Calculated properties

Q: What does r²SCAN give for •Si≡(Ge,O,Si) dangling bond near the interface of the HfO2/SiO2/Si0.75Ge0.25(001) stack with the Si0.75Ge0.25 strained to Si (0.6 Å below interface 1 on the Si0.75Ge0.25 side, top SiO2/Si0.75Ge0.25(001) interface) (remark: one site in one model; the same calculation in HSE06 failed its lab check on Si and SiC)?
A: The disproportionation energy U_eff for 2 D^q → D^(q+1) + D^(q−1), q = 0 is 0.89 eV.

Q: What does r²SCAN-D4//ωB97X-D3(BJ) give for the product complex of the gas-phase silylation Ru(EtCp)2 + SiH4 → Ru(EtCp)(SiH3) + EtCpH (singlet; EtCpH: 1-ethylcyclopentadiene) (remark: not checked against measurements)?
A: The ΔH_298 with respect to the isolated reactants is 33.8 kJ mol⁻¹.

Task: estimate the ωB97X-D3(BJ) result for gaseous Mo(MeCp)(CO)⁻ (triplet, anion of: carbonyl(methylcyclopentadienyl)molybdenum) (remark: a ground state's spin is unsure).
Answer: net atomic charge of molybdenum in the Hirshfeld scheme 0.11 e, Hirshfeld charge of the methylcyclopentadienyl group -0.57 e, charge on the carbonyl ligand from Hirshfeld population analysis -0.53 e, net Hirshfeld spin population at the Mo site 1.54, Hirshfeld spin population on the MeCp ligand 0.23 and carbonyl ligand Hirshfeld spin population 0.23

Q: What does PBEsol on rescaled r²SCAN geometries give for F_i in Ta2N [No. 162] (p(F2) = 1 bar, compound formation neglected) (remark: not checked against measurements)?
A: The common logarithm of the equilibrium F-to-host atom ratio in solid solution at 100 °C is -4.5, the common logarithm of the equilibrium F-to-host atom ratio in solid solution at 400 °C is -4.7 and the common logarithm of the equilibrium F-to-host atom ratio in solid solution at 800 °C is -4.7.

Q: What does PBEsol give for tetragonal (P42/nmc) ZrO2 with In on 6.25% of the cation sites and Nb on 6.25% of the cation sites (stress-free, one quasi-random Zr28In2Nb2O64 cell) (remark: not checked against measurements)?
A: The shortest pseudocubic lattice parameter is 5.068 Å, the intermediate pseudocubic lattice parameter is 5.072 Å and the longest pseudocubic lattice parameter is 5.206 Å.

Q: What does r²SCAN give for hafnium-doped wurtzite GaN (12.5% of the cation sites) with 4.17% compensating cation vacancies (zero external stress, single Ga40Hf6N48 SQS cell, lowest-lying free (unconstrained) switching path found, 48-f.u. cell) (remark: not checked against measurements)?
A: The energy barrier for polarization reversal is 83.0 meV per formula unit.

Q: What does optB88-vdW//rev-vdW-DF2 give for the reaction CCHCHCHCC* → CCCHCHCC* + H* on Al/Ni-terminated NiAl(110) (remark: not checked against measurements)?
A: The energy change of the surface reaction, each species adsorbed on its own is 0.25 eV.

Q: What does scalar-relativistic LDA give for a free pair of neutral cesium and lanthanum atoms (lowest potential curve found, separated-atom asymptote set to zero) (remark: not checked against measurements)?
A: The interatomic potential at 0.8 Å is 792.2 eV, the interatomic potential at 0.9 Å is 509.1 eV, the interatomic potential at 1 Å is 338.7 eV, the interatomic potential at 1.1 Å is 234.4 eV, the interatomic potential at 1.2 Å is 166.1 eV and the interatomic potential at 1.3 Å is 119.3 eV.

Q: What does rev-vdW-DF2 with HSE06 band edges give for Pt_Al in CuAu-ordered GaAlAs2 [No. 115] (ordered structure, atoms exchanged with the bulk elements) (remark: not checked against measurements)?
A: The energy of defect formation with the Fermi level at the gap centre is 2.31 eV and the q minimizing the formation energy E_f(q) at E_F = E_g/2 above the VBM is 0.00 e.

Task: estimate the optB88-vdW//r²SCAN+rVV10 result for the reaction SiMe3(OMe) → C4H11OSi* + H* (by C-H scission; SiMe3(OMe) = methoxytrimethylsilane) on clean Mo(110) surface (simulation cell cross-section 1.12 nm²) (remark: not checked against measurements).
Answer: ΔE_rxn (separated reactants → adsorbed products) -1.79 eV

Task: estimate the RPBE//rev-vdW-DF2 result for the reaction cyclo[C(CHCH3)CHCHCHCH]* → cyclo[C(CHCH2)CHCHCHCH]* + H* on Al/Ir-terminated IrAl(110).
Answer: energy barrier for the surface reaction from the adsorbed initial state 0.81 eV and apparent activation energy relative to the gas-phase reactant -0.06 eV

Q: What does r²SCAN on r²SCAN+rVV10 geometries give for the reaction Si-O + H2 → Si-H + H-O of one molecule with one Si-O bond in phosphosilicate glass with one P to eight Si (modelled as Si32P4O74) (at one 1.63 Å bond picked for a low product, with the attacked Si bonded to 4 O, and the leaving O to 2 Si at an angle of 156° to the bond) (remark: barely checked against measurements; the glass is a bond-switching model; probably about 0.2 eV too low, to judge by coupled cluster on molecules)?
A: The energy of the activated complex relative to the free gas and the bare glass is 2.62 eV and the transition-state energy above the molecule's lowest state beside the bond is 2.29 eV.

Task: estimate the ωB97X-D3(BJ) result for gaseous OsS2⁻ (doublet, anion of: osmium disulfide).
Answer: harmonic frequency ω_1 (of 3 modes, lowest first) 78 cm^-1, harmonic frequency ω_2 (of 3 modes, lowest first) 528 cm^-1 and harmonic frequency ω_3 (of 3 modes, lowest first) 540 cm^-1

Q: What does r²SCAN + a Boltzmann size-effect model give for ScPd [Pm-3m] (averaged over orientations, single crystal with fully diffuse surfaces) (remark: not checked against measurements; its bulk resistivity comes from a calculation that missed its lab check)?
A: The resistivity at 295 K for a film thickness of 5 nm is 18.3 μΩ cm, the resistivity at 295 K for a film thickness of 10 nm is 14.2 μΩ cm, the resistivity at 295 K for a film thickness of 20 nm is 12.1 μΩ cm and the resistivity at 295 K for a film thickness of 50 nm is 10.9 μΩ cm.

Task: estimate the ωB97X-D3(BJ) result for gaseous PO(OMe)2⁻ (singlet, anion of: dimethoxooxophosphorus).
Answer: net atomic charge of phosphorus in the Hirshfeld scheme 0.11 e, Hirshfeld charge q of the O atom bonded only to the central P -0.51 e, algebraically smallest sum of Hirshfeld atomic charges over one CH₃O ligand -0.30 e and most positive Hirshfeld fragment charge of a methoxo (OCH₃) ligand -0.29 e

Task: estimate the r²SCAN+rVV10//rev-vdW-DF2 result for HCN adsorbed on the (111) facet of CoSi2 with Si as the terminating layer (remark: the same calculation in rev-vdW-DF2 missed its lab check on binding energies).
Answer: harmonic Gibbs free energy of adsorption at 10 Pa and 200 °C -0.36 eV, harmonic Gibbs free energy of adsorption at 10 Pa and 300 °C -0.10 eV and harmonic Gibbs free energy of adsorption at 10 Pa and 400 °C 0.16 eV

Q: What does RPBE ΔSCF on r²SCAN+rVV10 geometries give for a C atom (bonded to H, N and C; one of 2 alike) of gaseous pyridine (single molecule in vacuum)?
A: The C 1s ionization potential (IP, relative to vacuum, aligned to one experimental line) is 291.21 eV and the ΔBE(C 1s) vs. gas-phase CH4 (reference C bonded to 4 H) is 0.37 eV.

Task: estimate the r²SCAN result for an In atom (bonded to 6 O; 3.62 Å from the defect) at an O vacancy (charge +2; the missing O was bonded to 2 Ga and 1 Zn; nearest metals Ga at 2.3 Å, Zn at 2.4 Å, Ga at 2.4 Å, Ga at 3.1 Å and In at 3.5 Å) in amorphous InGaZnO4 (remark: such values missed their lab check, which had only other elements; a learned potential made the glass).
Answer: ¹¹⁵In NMR quadrupolar coupling parameter C_Q 182 MHz and asymmetry parameter of the nuclear quadrupole interaction 0.69

Task: estimate the r²SCAN result for monoclinic (P21/c) ZrO2 with Ge on 6.25% of the cation sites (stress-free, one quasi-random Zr30Ge2O64 cell) (remark: not checked against measurements).
Answer: shortest pseudocubic lattice parameter 5.140 Å, intermediate pseudocubic lattice parameter 5.161 Å and longest pseudocubic lattice parameter 5.368 Å

Q: What does r²SCAN give for Lu-substituted wurtzite Al0.67Sc0.33N (12.5% cation-site substitution) (zero external stress, random alloy modelled by one Al26Sc16Lu6N48 SQS)?
A: The c-axis longitudinal speed of sound under open-circuit conditions is 7.29 km s⁻¹.

Q: What does harmonic transition-state theory on rev-vdW-DF2 give for HCN* → CN* + H* on Ru(0001) (remark: this method missed its lab check on barriers)?
A: The log₁₀ of the forward rate constant k_f (s⁻¹) at 200 °C is 6.8, the log₁₀ of the forward rate constant k_f (s⁻¹) at 300 °C is 8.0, the log₁₀ of the forward rate constant k_f (s⁻¹) at 400 °C is 8.9, the common logarithm of the rate constant of the back reaction in s⁻¹ per site, at 300 °C and unit coverages is 5.9 and the log10 of the reaction probability per gas-surface collision at 300 °C is 0.0.

Task: estimate the r²SCAN+rVV10//rev-vdW-DF2 result for Rh(111) with adsorbed CCC (remark: the same calculation in rev-vdW-DF2 missed its lab check; the slab's lower magnetic state isn't used).
Answer: E_form using CH4 gas and H2 gas as references 5.47 eV

Q: What does r²SCAN on r²SCAN+rVV10 geometries give for an isolated slab with 6 metal-atom layers built from bulk P42/nmc HfO2 in the (001) orientation (Miller indices referred to a 3.6 × 3.6 × 5.2 Å cell, under -1.5% biaxial strain, clean surfaces) (remark: not checked against measurements)?
A: The surface energy (mean of both faces, relative to the equally strained crystal) is 1.4 J m⁻², the total energy referenced to the zero-strain bulk monoclinic phase (space group P21/c) is 556.6 meV per cation, the energy of the equally strained parent crystal relative to the unstrained bulk monoclinic (P21/c) phase is 185.5 meV per cation and the magnitude of the vacuum potential step across the slab is 0.00 eV.

Task: estimate the ωB97M-V/SMD//B3LYP-D4 result for HF-promoted Si–N hydrolysis of the silicon nitride model cluster SiF3-N(SiH3)2 in water (microsolvated by 3 extra waters, 1 mol/L etchant, associative route) (remark: this method missed its lab check; a structure keeps a stray imaginary mode).
Answer: third-intermediate (adduct) electronic energy relative to the reactants at infinite separation -109.1 kJ mol⁻¹